{"formula": "ordered In0.75Al0.25As0.75Sb0.25", "sg": "R3m", "xc": "MS0", "formation enthalpy [eV atom⁻¹]": -0.26}
{"formula": "Cs2HfCl4Br2", "sg": "I4/mmm", "xc": "r2SCAN+rVV10", "formation enthalpy [eV atom⁻¹]": -2.32}
{"formula": "GaO6Sr2Ta", "sg": "C2/m", "xc": "MACE-MPA-0 (machine-learned potential)", "formation enthalpy [eV atom⁻¹]": -2.92}
{"formula": "RbHSe", "sg": "P21/m", "xc": "HSE06", "formation enthalpy [eV atom⁻¹]": -0.78}
{"formula": "IrSr2Zn", "sg": "Amm2", "xc": "SCAN", "remark": "doubtful: it includes the strain energy of another functional's geometry", "formation enthalpy [eV atom⁻¹]": -0.31}
{"formula": "SrCaAl2Si2O8F2", "sg": "C2", "xc": "PBEsol+D3", "formation enthalpy [eV atom⁻¹]": -3.32}
{"formula": "CdTe7Zn6", "sg": "R3m", "xc": "GAM", "remark": "doubtful: it includes the strain energy of another functional's geometry", "formation enthalpy [eV atom⁻¹]": -0.30}
{"formula": "ErCoZn", "sg": "Imma", "xc": "PET-OMat-S (machine-learned potential)", "formation enthalpy [eV atom⁻¹]": -0.26}
{"formula": "Li2AgBiCl6", "sg": "R3", "xc": "optB88-vdW", "remark": "doubtful: it includes the strain energy of another functional's geometry", "formation enthalpy [eV atom⁻¹]": -1.43}
{"formula": "C3Si", "sg": "Pmma", "xc": "HSE06", "formation enthalpy [eV atom⁻¹]": 0.44}
{"formula": "K3BiF6", "sg": "R3", "xc": "r2SCAN", "formation enthalpy [eV atom⁻¹]": -2.84}
{"formula": "Mo4NbSi", "sg": "Amm2", "xc": "RPA@r2SCAN", "formation enthalpy [eV atom⁻¹]": -0.09}